Simulation summary

Within PET-OMAD-S (machine-learned potential), ZnMgSeTe (R3m) is found to have a shear modulus (Hill average) of 17.03 GPa, a Young's modulus (Hill average) of 45.55 GPa, an elastic constant C11 of 77.25 GPa, an elastic constant C12 of 37.49 GPa, an elastic constant C13 of 28.49 GPa and an elastic constant C33 of 77.58 GPa. Al2GaSc2N5 (R3m) was studied in SevenNet-0+D3(BJ) (machine-learned potential), where its shear modulus (Hill average) equals 118.0 GPa, its Young's modulus (Hill average) equals 304.1 GPa, its elastic constant C11 equals 403.4 GPa, its elastic constant C12 equals 173.8 GPa, its elastic constant C13 equals 126.8 GPa and its elastic constant C33 equals 493.3 GPa. Al2SrGe2O8 (P-3) was studied in DFT-PBEsol, where its shear modulus (Hill average) equals 34.92 GPa, its Young's modulus (Hill average) equals 92.56 GPa, its elastic constant C11 equals 153.5 GPa, its elastic constant C12 equals 76.99 GPa, its elastic constant C13 equals 53.81 GPa and its elastic constant C33 equals 127.4 GPa. Within MACE-MPA-0 (machine-learned potential), Ca2Sc6O (Fm-3m) is found to have a shear modulus (Hill average) of 12.82 GPa, a Young's modulus (Hill average) of 35.27 GPa, an elastic constant C11 of 49.71 GPa, an elastic constant C12 of 45.77 GPa, an elastic constant C44 of 33.89 GPa and a Poisson's ratio (Hill average) of 0.375. Cu7Ni (Fm-3m) was studied in PET-OMat-S (machine-learned potential), where its shear modulus (Hill average) equals 55.61 GPa, its Young's modulus (Hill average) equals 148.7 GPa, its elastic constant C11 equals 190.4 GPa, its elastic constant C12 equals 133.0 GPa, its elastic constant C44 equals 86.48 GPa and its Poisson's ratio (Hill average) equals 0.337. Within PET-OMAD-S (machine-learned potential), ZnY3Mg2 (P-3m1) is found to have a shear modulus (Hill average) of 23.67 GPa, a Young's modulus (Hill average) of 60.62 GPa, an elastic constant C11 of 89.72 GPa, an elastic constant C12 of 30.34 GPa, an elastic constant C13 of 18.13 GPa and an elastic constant C33 of 101.3 GPa. Hg7S2Se2Te3 (R3m) was studied in Stillinger-Weber (force field), where its shear modulus (Hill average) equals 16.35 GPa, its Young's modulus (Hill average) equals 44.17 GPa, its elastic constant C11 equals 70.86 GPa, its elastic constant C12 equals 38.18 GPa, its elastic constant C13 equals 36.79 GPa and its elastic constant C33 equals 79.41 GPa. ScAsO4 (scandium arsenate) (P2/c) was studied in DFT-PBEsol, where its shear modulus (Hill average) equals 85.38 GPa, its Young's modulus (Hill average) equals 221.3 GPa, its Poisson's ratio (Hill average) equals 0.296, its longitudinal speed of sound in a polycrystal equals 7.721 km/s and its transverse speed of sound in a polycrystal equals 4.155 km/s. Within SevenNet-0 (machine-learned potential), BiLi2K (Pmmn) is found to have a shear modulus (Hill average) of 7.71 GPa, a Young's modulus (Hill average) of 20.27 GPa, a highest zone-centre vibration of the computed cell of 349.9 cm⁻¹, a Poisson's ratio (Hill average) of 0.314, a longitudinal speed of sound in a polycrystal of 2.756 km/s and a transverse speed of sound in a polycrystal of 1.434 km/s. Within GFN1-xTB (tight binding), Ga7P2As3Sb2 (R3m) is found to have a shear modulus (Hill average) of 26.42 GPa, a Young's modulus (Hill average) of 68.97 GPa, an elastic constant C11 of 96.47 GPa, an elastic constant C12 of 43.94 GPa, an elastic constant C13 of 33.85 GPa and an elastic constant C33 of 115.8 GPa. TiNbN (P4/nmm) was studied in SevenNet-l3i5 (machine-learned potential), where its shear modulus (Hill average) equals 68.34 GPa, its Young's modulus (Hill average) equals 182.3 GPa, its elastic constant C11 equals 286.6 GPa, its elastic constant C12 equals 192.7 GPa, its elastic constant C13 equals 120.8 GPa and its elastic constant C33 equals 238.5 GPa. Within SevenNet-l3i5 (machine-learned potential), Lu6N3S2O (C2/m) is found to have a shear modulus (Hill average) of 77.19 GPa, a Young's modulus (Hill average) of 195.9 GPa, a Poisson's ratio (Hill average) of 0.269, a longitudinal speed of sound in a polycrystal of 4.777 km/s, a transverse speed of sound in a polycrystal of 2.686 km/s and an elastic Debye temperature of 359.6 K.